According to transition-state theory on optB88-vdW//r²SCAN+rVV10, the reaction O-H* + HfCl4 → O-HfCl3* + HCl at a full inhibitor layer of FC6H4NH2 (bound by FC6H4NH2 + OH* → C6H5NF* + H2O; 3.3 per nm²), less one molecule per cell, on amorphous HfO2 with 6.7 OH per nm² (1.19 nm² cell, gas at 10 Pa) (remark: not checked against measurements; one patch of a glass that a learned potential made; with estimated vibrations) has a log10 of the net rate per site in s⁻¹, ignoring competing reactions (150 °C) of -5.5, a log10 of the net rate per site in s⁻¹, ignoring competing reactions (250 °C) of -1.9 and a log10 of the net rate per site in s⁻¹, ignoring competing reactions (350 °C) of 0.5.

At the transition-state theory on ωB97M-V//r²SCAN+rVV10 level, the reaction O-[C3H9Si]* + Mo(MeCp)(CO)2(NO) → O-Mo(CO)2(NO)* + [C3H9Si]MeCp (Mo(MeCp)(CO)2(NO) = dicarbonyl(methylcyclopentadienyl)(nitrosyl)molybdenum) at a full inhibitor layer of (dimethylamino)trimethylsilane (bound by SiMe3(NMe2) + H* → SiC3H9* + C2H7N; 2.8 per nm²) on amorphous SiO₂ with 4.1×10¹⁴ OH/cm² (1.45 nm² supercell, gas pressure 10 Pa) (remark: not checked against measurements; from a constrained structure, not a true saddle; one patch of a glass that a learned potential made; the slab has a lower form; with estimated vibrations) shows a log10 of the rate constant of the reaction from the adsorbed state in s⁻¹ (250 °C) of -27.4.

At the r²SCAN+rVV10 level, H2 adsorbed on TiN(111), with a full layer of O in the places of the next N, and H on one O in three, carrying the product of O-H* + Ru(EtCp)2 → O-Ru(EtCp)* + EtCpH (0.93 nm² cell) (remark: the precursor's own reaction is doubtful; the reference surface relaxed to a lower form) shows a shortest distance from the molecule's H to the surface's O of 2.45 Å and a net Bader charge of the adsorbed molecule of 0.00 e.

At the r²SCAN+rVV10 level, the reaction MoO2Cl2 → MoO2Cl* + Cl* at a full inhibitor layer of (dimethylamino)trimethylsilane (bound by SiMe3(NMe2) → SiC3H9* + C2H6N*; 1.1 per nm²), less one molecule per cell, on 0.25 ML O(hcp)/Ru(0001) in the (2×2) phase (1.76 nm² of surface per supercell) (remark: not checked against measurements) shows a reaction energy (from the separated reactants to the adsorbed products) of -3.46 eV.